RbNbI$_4$Cl$_2$ (space group P-1) by DFT (LDA) => formation energy from the elements -1.46 eV atom⁻¹
InGa$_4$As$_2$Sb$_3$ (space group Cm), Se on the Sb site ($\mathrm{Se_{Sb}}$) (next to 4 Ga), on 1 of 9 sublattice sites by SOGGA (remark: doubtful: it includes the strain energy of another functional's geometry) => energy of substitution -0.15 eV
In$_2$SeS(110) surface (space group Pmn2$_1$), t$_{film}$ = 3.8 Å by DFT-PBEsol => CBM depth below vacuum 4.21 eV
Ta$_3$Sn (space group Pm-3n), Cd on the Sn site ($\mathrm{Cd_{Sn}}$), on 1 of 8 sublattice sites by DFT-r2SCAN => energy of substitution 1.60 eV
RuPd$_8$ (space group I4/mmm) by PET-OMat-S (machine-learned potential) => K$_0$ 150 GPa
triclinic CaGe$_2$O$_5$, Pt on the Ca site ($\mathrm{Pt_{Ca}}$), on 1 of 4 sublattice sites by DD-PBE0+SOC => calculated largest spacing between adjacent energy levels near the Fermi level 3.420 eV, calculated energy of the lowest unoccupied state relative to the highest occupied state 3.420 eV
RuRh$_4$ (space group I4/m) by DFT-r2SCAN => near-Fermi-level density of states (DOS, window half-width ≈ 0.2 eV) 1.168 states/eV per atom
Pt$_2$AuAg$_8$(100) surface (space group C2/m), t$_{film}$ = 14.0 Å by EAM (force field) => specific surface energy 1.98 J m-2